When Mg(Ga)-Mg(Ga) in wurtzite GaN (P63mc) (charge -1, spin 1/2, about Cs symmetry, nucleus: Mg with 4 N at 2.01 to 2.10 Å, part of the defect, 2.1 Å from the atom with the most spin) is calculated with r²SCAN on HSE06 geometries (remark: the isotropic part lacks core polarization), the isotropic part of the ²⁵Mg hyperfine tensor is 4.24 MHz and the anisotropic ²⁵Mg hyperfine coupling constant b (A∥ = a + 2b) is -1.10 MHz.
When C on O's site next to Mg on Al's site in alpha-Al2O3 (R-3c) (charge -1, spin 1, about C1 symmetry, nucleus: Mg with 5 O at 1.93 to 2.17 Å and 1 C at 2.20 Å, part of the defect, 2.2 Å from the atom with the most spin) is calculated with HSE06 (remark: the isotropic part lacks core polarization), the isotropic part of the ²⁵Mg hyperfine tensor is -6.46 MHz and the anisotropic ²⁵Mg hyperfine coupling constant b (A∥ = a + 2b) is -1.31 MHz.
We ran DD-PBE0 on HSE06 geometries on Mg on C's site next to interstitial H in C (Fd-3m) (charge 0, spin 1/2, about Cs symmetry, nucleus: Mg with 1 H at 1.56 Å and 10 C at 1.80 to 2.49 Å, part of the defect, 1.8 Å from the atom with the most spin) (remark: the isotropic part lacks core polarization) and found that its isotropic part of the ²⁵Mg hyperfine tensor is 13.3 MHz and its anisotropic ²⁵Mg hyperfine coupling constant b (A∥ = a + 2b) is -7.29 MHz.
We ran PBEsol on HSE06 geometries on Ag on Mg's site in MgO (Fm-3m) (charge +2, spin 1/2, about D4h symmetry, nucleus: Mg with 6 O at 2.05 to 2.17 Å, 3.03 Å from the atom with the most spin, mean of 8 alike) (remark: the isotropic part lacks core polarization) and found that its isotropic part of the ²⁵Mg hyperfine tensor is 0.71 MHz and its anisotropic ²⁵Mg hyperfine coupling constant b (A∥ = a + 2b) is -0.09 MHz.